Simulation summary

crystal & symmetry & system & functional & remark & substitution energy E_sub [eV] \\
\hline
Cl2 Hg2 P1 & C2/m, no. 12 & substitutional Cu on the Hg site (next to 1 Cl and 1 P), 1 of 12 replaced & r2SCAN+D4 & doubtful: it includes the strain energy of another functional's geometry & 0.76 \\
Mo1 S3 Se7 Ta4 & Cm, no. 8 & substitutional Cl on the S site (site 1 of 3), 1 of 9 replaced & r2SCAN+D3(BJ) & - & -0.56 \\
Pt4AuSn & P21/m & Al substituting for Pt (next to 1 Au, 10 Pt and 1 Sn), 1 in 16 & r2SCAN+SOC & doubtful: it includes the strain energy of another functional's geometry & -1.93 \\
Au2 Sc1 Zn1 & Fm3̄m, no. 225 & substitutional Ta on the Sc site, 1 of 8 replaced & HSE06 & - & 2.32 \\
Hf3TiS2Se6 & P3m1 & Sb substituting for Se (site 4 of 6), 1 in 18 & r2SCAN+D3(BJ) & - & 2.91 \\
Ca3 Ga3 Ge2 Pd1 & P31m, no. 157 & substitutional Al on the Ge site, 1 of 6 replaced & optB88-vdW & doubtful: it includes the strain energy of another functional's geometry & 0.82 \\
Ni1 Ta3 & Pm3̄n, no. 223 & substitutional Fe on the Ni site, 1 of 8 replaced & PBEsol & - & -0.11 \\
ordered In₀.₅Al₀.₅P₀.₂₅Sb₀.₇₅ & P1, no. 1 & substitutional As on the Sb site (site 1 of 3), 1 of 12 replaced & HSE06 & - & -0.33 \\
Mn2Ge & P63/mmc & Fe substituting for Ge, 1 in 12 & r2SCAN & - & 0.86 \\
YHfGe & P4/nmm & Zr substituting for Hf, 1 in 8 & HSE06 & - & -0.22 \\
trirutile-type MgBi₂O₆ & - & substitutional F on the O site (site 1 of 2), 1 of 24 replaced & LDA & doubtful: it includes the strain energy of another functional's geometry & -1.95 \\
Au2 Sn3 & R3̄c, no. 167 & substitutional Cd on the Au site, 1 of 12 replaced & MACE-MPA-0 (machine-learned potential) & - & 0.33 \\